DFT results

formula, space group, case, expt., method, remark, surface energy σ [J/m2]
orthorhombic MgGeN2, -, "(010) face, 10.0 Å slab", -, PBE+D3, doubtful: it includes the strain energy of another functional's geometry, 2.06
NiAs-type NiBi, P63/mmc, "(10-10) surface, 10.7 Å film", -, LDA, doubtful: it includes the strain energy of another functional's geometry, 0.95
Ga5NP3As, "Imm2, orthorhombic", "(100) face, 7.5 Å slab", -, PET-OMat-S (machine-learned potential), -, 0.64
KInS2, "R-3m, rhombohedral", "(11-20) face, 7.9 Å slab", -, r²SCAN+rVV10, doubtful: it includes the strain energy of another functional's geometry, 0.40
MnP-type NiSi, Pnma, "(100) surface, 5.1 Å film", -, PBEsol, -, 2.41
rutile SnO2, -, "(100) face, 9.7 Å slab", -, PBE, -, 1.06
Pt2Si, I4/mmm, "(101) surface, 9.9 Å film", -, revPBE, -, 1.25
PbSO3, Pnma, "(001) surface, 13.5 Å film", -, LDA, doubtful: it includes the strain energy of another functional's geometry, 0.38
CoCu2, "Fm-3m, cubic", "(110) face, 9.8 Å slab", -, PBE, -, 1.07
K, "Im-3m, cubic", "(110) face, 7.4 Å slab", "K (bcc, Im-3m): mean surface energy 0.149 J/m²", PBE, -, 0.10
ordered In0.5Al0.5N, "P3m1, trigonal", "(11-20) face, 5.0 Å slab", -, r2SCAN, -, 1.70
Al3As2Sb, "Imm2, orthorhombic", "(100) face, 4.1 Å slab", -, MACE-MPA-0 (machine-learned potential), -, 0.53
CoFe, "P-6m2, hexagonal", "(11-20) face, 8.6 Å slab", -, EAM (force field), -, 2.02
In3P2Sb, Imm2, "(010) surface, 13.1 Å film", -, PET-OMat-S (machine-learned potential), -, 0.56
Ta2O5, "Cmmm, orthorhombic", "(010) face, 19.5 Å slab", -, BLYP, doubtful: it includes the strain energy of another functional's geometry, 0.35
rock-salt CsF, Fm-3m, "(110) surface, 10.5 Å film", -, PBEsol, -, 0.27
Ta2W3, Fmmm, "(010) surface, 9.1 Å film", -, PBEsol, -, 3.14
NbSb2, "C2/m, monoclinic", "(110) face, 6.7 Å slab", -, PBEsol, -, 1.26
AgTcO4, I41/a, "(001) surface, 5.5 Å film", -, SevenNet-0 (machine-learned potential), -, 0.10
CuTlSe2, I-42d, "(110) surface, 8.3 Å film", -, SCAN, doubtful: it includes the strain energy of another functional's geometry, 0.33
orthorhombic LaScO3, Pnma, "(001) surface, 5.6 Å film", -, PBEsol, -, 1.21
TeO2, "P43212, tetragonal", "(001) face, 11.2 Å slab", -, MACE-MPA-0 (machine-learned potential), -, 0.25
LiNbO3-type ZnSnO3, R3c, "(11-20) surface, 5.4 Å film", -, rigid-ion Morse (force field), -, 1.86
NiMn, "R-3m, rhombohedral", "(10-10) face, 7.7 Å slab", -, PBEsol, doubtful, 3.18